Calculated properties

With PBE+D3(BJ), we obtain for GaIn3Se3S (#156) (pressurized to 8 GPa) an a-axis length of 3.743 angstrom, a c-axis length of 15.24 angstrom, a density ρ of 6.136 g/cm³, a mean distance to the closest neighbouring atom of 2.511 angstrom, a distance from selenium to the closest atom in its first coordination shell of 2.441 angstrom and a longest center-to-vertex distance in the Se coordination polyhedron of 2.578 angstrom.
With PBEsol, we obtain for Ag2Co2MnMg (#11) (ε_[001] = -1.5%, uniaxial) a density of states N(E) averaged over approximately EF ± 0.4 eV of 0.952 states/eV per atom, a spin polarisation in the vicinity of the Fermi level of -19.36 %, a largest local spin magnetic moment μ_spin of 2.749 μB, a strain-induced change in total energy of 0.698 meV per atom and a uniaxial stress (tension positive) of -0.517 GPa.
Calculations on Ta6NbC7 (Immm) (+1% biaxial strain in the (010) plane) with PET-OMat-S (machine-learned potential) yield a strain-induced change in total energy of 4.869 meV per atom and a mean in-plane stress σ∥ (positive = tensile) of 6.741 GPa.
Calculations on Mo2TaTi (#44) (under biaxial strain of +1% in the (100) plane) with PBEsol yield a density of states N(E) averaged over approximately EF ± 0.2 eV of 0.838 states/eV per atom, an average vF of 4.389 10⁵ m/s, a strain-induced change in total energy of 3.193 meV per atom and a mean in-plane stress σ∥ (positive = tensile) of 3.477 GPa.
With PBE, we obtain for TiHfSi2O8 (#71) (remark: without LO-TO splitting) a maximum zone-center phonon frequency (no LO-TO splitting) of 845 cm⁻¹.
With r2SCAN, we obtain for ZnRu2Ni (#123) a volume of 12.8 A^3/atom.
With r2SCAN, we obtain for NbRb3O8 (#121) (under biaxial strain of -1.5% in the (100) plane) (remark: doubtful) a hole eff. mass (directional harmonic avg.) of 4.348 m_e.
With PBE0, we obtain for ZrSi2O6 (C222) a calculated VBM–CBM gap of 7.56 eV.
Calculations on HfVO4 (P4/mmm) with WC yield a calculated VBM–CBM gap of 0.00 eV.
Measurements on unstrained AgF (NaCl structure, Fm-3m) find a zone-centre TO phonon of 5.1 THz, or 170 cm⁻¹. With LDA, we obtain for CsCl-type silver(I) fluoride (under biaxial strain of +2% in the (001) plane) (remark: without LO-TO splitting) a maximum zone-center phonon frequency (no LO-TO splitting) of 173 cm⁻¹.
Calculations on an atomically thin sheet of Hf4SSeTe6 (lattice fixed to that of Mo4SSeTe6) with PBE+D3(BJ) yield a mean distance to the closest neighbouring atom of 2.691 angstrom, a thickness between the outermost atoms of 11.05 angstrom and a ⟨dNN⟩ (Hf site, 8-fold coordination) of 2.924 angstrom.
With PBE, we obtain for VAu2CS (#187) a volume of 17.2 A^3/atom.